Calculated properties

With r2SCAN+rVV10, we obtain for Ca2GaGeN (P21/m, No. 11) a cell volume per atom of 20 Å³/atom. With r2SCAN+U, we obtain for a neutral O vacancy (V_O) in 6H-perovskite Ba3CoSb2O9 a vacancy-induced Δμ_tot of 0.00 μB. With HSE, we obtain for K4MgCl6 (R-3c, No. 167) a theoretical E_g^dir of 6.42 eV. With r²SCAN, we obtain for CoCu3Al4 (Im-3m, No. 229) a theoretical energy gap of 0.0 eV. With r²SCAN, we obtain for Sr as a dilute alloying solute in NiIr3 (I4/mmm, No. 139) a solution energy of Sr of 3.23 eV, a Sr solution enthalpy at saturation of 4.36 eV and a ΔV per Sr atom of 12.2 Å3. With r²SCAN, we obtain for NaLa4Te5 (Immm, No. 71) an energy of hydrogen adsorption with the regularized-restored SCAN (r²SCAN) functional of 0.16 eV and an energy of chlorine adsorption with the regularized-restored SCAN (r²SCAN) functional of -2.23 eV. Calculations on TlCuThSe3 (Cmcm, No. 63) with HSE yield a theoretical E_g^dir of 2.51 eV. With HSE06+D3, we obtain for CuAuInGaTe4 (I-4, No. 82) a net magnetization of 0.0 μB/atom.